Simulation summary

DFT-r2SCAN gives antipolar orthorhombic (Pbca) Hf0.5Zr0.5O2 with Ba on 3.12% of the cation sites and compensating vacancies on 1.56% of the O sites (clamped to the polar phase's (001) plane at 0% biaxial strain, in its own lowest orientation, one quasi-random Zr16Hf15BaO63 cell) (remark: not checked against measurements) a minimum pseudocubic lattice parameter of 5.054 angstrom, an intermediate-length cell edge in the pseudocubic setting of 5.103 angstrom and a longest pseudocubic axis of 5.288 angstrom.